First-principles data

AlN (hexagonal, P63mc) with 6.25% C occupancy on the Al site (3.0×10²¹ cm⁻³), periodic array of neutral dopants, at the undoped r2SCAN lattice, site symmetry m, no spin-orbit coupling
functional: HSE06 on r2SCAN geometries
remark: not checked against measurements
theoretical mean energy of the majority-spin C p level in the gap (above the valence band edge): 2.99 eV
theoretical bottom of the majority-spin C p level in the gap (above the valence band edge): 2.83 eV
theoretical top of the majority-spin C p level in the gap (above the valence band edge): 3.10 eV
filling of the majority-spin C p level in the gap: 100 %
share on C of the majority-spin C p level in the gap: 48 %